Computed values

compound, space group, system, method, result
AlBa2NbO6, Fm-3m, +1.2% uniaxial strain along [111], r2SCAN, lattice parameter along the a axis 7.996 Å; D_calc 6.374 g/cc; nearest-neighbor distance averaged over all atoms 2.151 Å; shortest Al–X distance (X in the first shell) 1.981 Å; longest Al–X distance (X = first-shell neighbor) 1.981 Å; average Poisson strain -0.222 %
MoTa4, R-3m, -, r2SCAN, lattice parameter along the a axis 4.620 Å; cell length c 14.18 Å; D_calc 15.57 g/cc; nearest-neighbor distance averaged over all atoms 2.776 Å